{"compound": "InTl2K3O6", "space_group": "No. 12", "method": "PBEsol", "cell volume per atom [Å3/atom]": 15.2}
{"compound": "CaMgSe2", "space_group": "R-3m", "method": "PET-MAD-S 1.6 (machine-learned potential)", "cell volume per atom [Å3/atom]": 23.2}
{"compound": "K2SF6", "space_group": "Fm-3m", "method": "r2SCAN", "cell volume per atom [Å3/atom]": 15.0}
{"compound": "PtPdRhZr", "space_group": "No. 47", "method": "BEEF-vdW", "cell volume per atom [Å3/atom]": 16.3}
{"compound": "scheelite-type barium tungstate", "space_group": "No. 88", "method": "optPBE-vdW", "cell volume per atom [Å3/atom]": 17.3}
{"compound": "TiZrN", "space_group": "No. 65", "method": "TM", "cell volume per atom [Å3/atom]": 14.1}
{"compound": "AlPd2Y", "space_group": "No. 194", "system": "at 12 GPa", "method": "HSE12", "cell volume per atom [Å3/atom]": 17.1}
{"compound": "CaSrBa2S4", "space_group": "No. 10", "method": "PBEsol", "cell volume per atom [Å3/atom]": 28.0}
{"compound": "In2MgSeS3", "space_group": "No. 1", "system": "uniaxial strain ∥ [100]: +3.6%", "method": "r²SCAN+D4", "cell volume per atom [Å3/atom]": 26.2}
{"compound": "Y4Se3SCl4", "space_group": "Fmm2", "method": "HSE06+D3(BJ)", "cell volume per atom [Å3/atom]": 27.0}
{"compound": "Sn2Cu5Au", "space_group": "No. 38", "method": "MACE-MPA-0 (machine-learned potential)", "cell volume per atom [Å3/atom]": 15.5}
{"compound": "BaPdZnIn", "space_group": "R3m", "method": "r2SCAN", "cell volume per atom [Å3/atom]": 26.9}
{"compound": "CoTi2P", "space_group": "No. 38", "method": "r2SCAN", "cell volume per atom [Å3/atom]": 13.7}
{"compound": "Zn3MgS4", "space_group": "No. 215", "system": "-4.5% biaxial strain parallel to (001)", "method": "LDA", "cell volume per atom [Å3/atom]": 18.6}
{"compound": "Ag4PtPd4", "space_group": "No. 139", "system": "uniaxial strain ∥ [001]: -2%", "method": "HSE06", "cell volume per atom [Å3/atom]": 16.0}
{"compound": "HfSH2", "space_group": "R3m", "method": "LDA", "cell volume per atom [Å3/atom]": 10.4}
{"compound": "Ti2ZrB2", "space_group": "No. 139", "method": "r2SCAN", "cell volume per atom [Å3/atom]": 12.9}
{"compound": "Nb6VTi", "space_group": "No. 123", "method": "PBEsol", "cell volume per atom [Å3/atom]": 16.8}
{"compound": "In2FrCl3", "space_group": "No. 139", "method": "r²SCAN+SOC", "cell volume per atom [Å3/atom]": 37.8}
{"compound": "Pd2VTaSi4", "space_group": "No. 123", "method": "r2SCAN", "cell volume per atom [Å3/atom]": 13.8}
{"compound": "Sr2NiCuSb2", "space_group": "P-6m2", "system": "+1.2% biaxial strain in the (0001) plane", "method": "HISS+SOC", "cell volume per atom [Å3/atom]": 26.1}
{"compound": "Y3C", "space_group": "Immm", "method": "PET-OMat-S (machine-learned potential)", "cell volume per atom [Å3/atom]": 25.5}
{"compound": "GaInLi2S4", "space_group": "No. 82", "method": "optB88-vdW", "cell volume per atom [Å3/atom]": 21.8}
{"compound": "Ga3Cu2", "space_group": "No. 164", "system": "uniaxial strain ∥ [0001]: +0.75%", "method": "AM05", "cell volume per atom [Å3/atom]": 14.9}